{"formula": "thermal ALD Mo on Mo(110), pulse sequence MoCl5 → NH3 → H2", "case": "doses: 10 Pa for 2 s then 100 Pa for 10 s then 100 Pa for 10 s, with 5 s purges", "xc": "a mean-field microkinetic model on RPBE//rev-vdW-DF2 (worse than guessing on published processes)", "remark": "this model missed its lab check; no growth of Mo; that may be false, as this functional puts deposition too far uphill", "net GPC (Mo, 300 °C) [atoms/nm²]": 0.013, "net GPC (Mo, 400 °C) [atoms/nm²]": 0.070}